| Formula | Symmetry | Functional | Remark | CaCo2SiGe–CaCo2SiSb mixing energy (I4mm endmembers as reference) [meV/atom] |
|---|---|---|---|---|
| Co4Ca2Si2GeSb | Amm2 | SCAN+rVV10 | doubtful: it includes the strain energy of another functional's geometry | 10.47 |